Formula & Symmetry & System & Functional & Result \\
\hline
TaTi & Pm$\bar{3}$m & 1/1 SL & DFT-PBEsol & calculated band gap E$_g$ 0.00 eV \\
ordered Hf$_{1.5}$Ti$_{1.5}$Au & Pmmm & 1/1 SL & SCAN & electronic DOS in a window of about ±0.4 eV centered on the Fermi energy 0.895 states/eV per atom \\
Li4AgAuSb2 & P-4m2 & 2 + 2 superlattice & DFT (LDA) & E$_{form}$ -0.52 eV per atom \\
ordered Zr$_{0.5}$Ti$_{0.5}$Al$_3$ & I4mm & 1/1 SL & r²SCAN+rVV10 & E$_{form}$ -0.48 eV per atom \\
HfGeO$_4$ & I4$_1$/amd & - & DFT-HSE06 & calculated band gap E$_g$ 6.35 eV \\
CdHgTe2 & P3m1 & 1 + 1 superlattice & PET-OMat-S+D3(BJ) (machine-learned potential) & V/N 34.9 Å3/atom \\
HfNb$_2$N & P4/nmm & - & PET-OMAD-S (machine-learned potential) & E$_{form}$ -0.93 eV per atom \\
stannite Cu$_2$CdGeS$_4$ & - & - & HLE17 & electron effective mass 0.22 m_e \\